Task: estimate the r2SCAN meta-GGA result for Sc4As3Te (space group Cmmm).
Answer: net magnetic moment 0.0 μB per atom

Q: What does r2SCAN+rVV10 give for monoclinic Cu2CdSiTeSe3 (space group Cm)?
A: The net magnetic moment is 0.0 μB per atom.

Q: What does r2SCAN meta-GGA give for tetragonal intermetallic Sr3Hg2 (space group P4/mbm)?
A: The net magnetic moment is 0.0 μB per atom.

Task: estimate the r2SCAN meta-GGA result for tetragonal iron tin silicide (Fe6SnSi) (space group P4/mmm).
Answer: net magnetic moment 1.9 μB per atom